[rVV10] GeSb₂Te₄ [#160], ruthenium at the germanium position, 1 in 4: theoretical gap between filled and empty levels = 0.000 eV
[r2SCAN+SOC] YIrGe [Pnma] (remark: doubtful: it includes the strain energy of another functional's geometry): formation energy = -1.02 eV per atom
[DFT (r2SCAN)] Te [#221], substitutional antimony dopant, 1 in 64 (remark: doubtful): substitution energy = -0.11 eV
[EAM (force field)] (110)-oriented Ti₂W surface [#139], 11.3 Å film: surface energy = 1.71 J/m²
[DFT (PBEsol)] Na₃BaCa₂Sb₂Bi [#38]: volume = 30.6 Å³ per atom
[hybrid DFT (HSE06)] NaSr2LaS4 [P2/m], neutral Na-on-La antisite, 32-atom cell (remark: doubtful: the moment doesn't fit the electron count, so bands are partly filled on this k-mesh): theoretical widest gap near the Fermi level = 2.415 eV, theoretical gap between filled and empty levels = 0.000 eV, net spin moment of the cell = 1.004 μB, largest spin moment on one atom = 0.255 μB
[DFT-LDA] ordered CdS₀.₅Se₀.₅ [#115], phosphorus at the selenium position, 1 in 8 (remark: doubtful: it includes the strain energy of another functional's geometry): substitution energy = 1.97 eV
[RS-DDH] triclinic CaGe₂O₅: theoretical widest gap near the Fermi level = 5.668 eV, theoretical gap between filled and empty levels = 5.668 eV